DFT results

Hf3TaSe7Te (P3m1, #156), neutral point defect V(Se) (site 2 of 7), 36-atom host supercell by PBE+D3(BJ) → DOS within ~0.4 eV of EF 0.292 states/eV per atom
InGa3As2Sb2 (R3m, #160), point defect N(As) (next to 3 Ga and 1 In), dopant: N, 12.5% by DFT-PBE → DOS within ~0.4 eV of EF 0.122 states/eV per atom
Pa3Sb4 (I-43d), Zr substituting for Pa, 16.7% Zr by DFT-r2SCAN → DOS within ~0.4 eV of EF 1.912 states/eV per atom
TiSi2TaC4 (P3m1, #156) by DFT-PBE → DOS within ~0.4 eV of EF 0.253 states/eV per atom
Hf6AlSiC4 (P-6m2) by DFT-PBE → DOS within ~0.4 eV of EF 0.257 states/eV per atom
titanium niobium indium carbide (TiNbInC) (P-6m2, #187) by DFT-r2SCAN → DOS within ~0.4 eV of EF 0.369 states/eV per atom
silver indium iodide (AgInI4) (P-3m1, #164) by DFT (LDA) → DOS within ~0.4 eV of EF 0.739 states/eV per atom
LaCoAl4 (Pmma), neutral Al vacancy (next to 2 Co), 24-atom cell by DFT-PBEsol → DOS within ~0.4 eV of EF 0.397 states/eV per atom
Pd-Au compound PdAu (R-3m, #166), neutral point defect H(i), 32-atom host supercell by TPSS → DOS within ~0.4 eV of EF 0.585 states/eV per atom
BaTaO3 (Pm-3m), Nb substituting for Ta, 25% Nb by DFT-PBE → DOS within ~0.4 eV of EF 0.247 states/eV per atom
GeSb2Te4 (R-3m), Ga substituting for Ge, 1 in 4 by DFT-PBEsol → DOS within ~0.4 eV of EF 0.469 states/eV per atom
TaWTe2S2, 2D sheet by MS2 → DOS within ~0.4 eV of EF 0.505 states/eV per atom
tungsten diarsenide (WAs2) (C2/m, #12), neutral point defect V(As) (8-fold site), 36-atom host supercell by DFT-PBE → DOS within ~0.4 eV of EF 0.466 states/eV per atom
TaNbN2 (P-6m2), neutral Ta vacancy, 36-atom cell by rev-vdW-DF2 → DOS within ~0.4 eV of EF 0.191 states/eV per atom
niobium molybdenum aluminum carbide (Nb3Mo3Al2C4) (P-3m1, #164), point defect Ti(Mo) (6-fold site), dopant: Ti, 16.7% by DFT-r2SCAN → DOS within ~0.4 eV of EF 0.417 states/eV per atom
tungsten molybdenum nitride (WMoN2) (P3m1, #156), point defect B(N) (site 3 of 4), dopant: B, 25% by WC → DOS within ~0.4 eV of EF 0.335 states/eV per atom
strontium copper phosphide (Sr2Cu6P5) (I4/mmm, #139) by r²SCAN+D4+SOC → DOS within ~0.4 eV of EF 0.203 states/eV per atom
Sn4S5Te3 (Cm, #8), neutral point defect Te(Sn) (site 1 of 3), 24-atom host supercell by DFT-PBE → DOS within ~0.4 eV of EF 0.198 states/eV per atom
Nb2CN (Imm2, #44) by DFT-r2SCAN → DOS within ~0.4 eV of EF 0.488 states/eV per atom
SiGe (Iba2, #45), point defect As(Si), dopant: As, 25% by DFT-r2SCAN → DOS within ~0.4 eV of EF 0.270 states/eV per atom
NbW2CN2 (P-6m2, #187), point defect O(N), sublattice concentration 1/8 by DFT-PBEsol → DOS within ~0.4 eV of EF 0.352 states/eV per atom
SnGe2Si5 (P3m1, #156), point defect Ga(Ge) (next to 1 Ge and 3 Si), sublattice concentration 1/8 by TPSS → DOS within ~0.4 eV of EF 0.085 states/eV per atom
hafnium titanium nitride (HfTiN2) (P-3m1, #164) by DFT-PBEsol → DOS within ~0.4 eV of EF 0.418 states/eV per atom
zirconium titanium nitride (Zr2Ti3N5) (R-3m, #166), point defect P(N) (site 3 of 3), dopant: P, 20% by DFT (LDA) → DOS within ~0.4 eV of EF 0.444 states/eV per atom